- tetragonal Mg4Pd15Bi (P4/mmm, no. 123): r2SCAN absorption of a small sphere in water (400 to 700 nm) 16 μm²/μm³, absorption of a small sphere in water (700 to 1350 nm) 5.0 μm²/μm³
- La8Sb3Te4S (R-3m): r2SCAN+rVV10 absorption of a small sphere in water (400 to 700 nm) 11 μm²/μm³, absorption of a small sphere in water (700 to 1350 nm) 18 μm²/μm³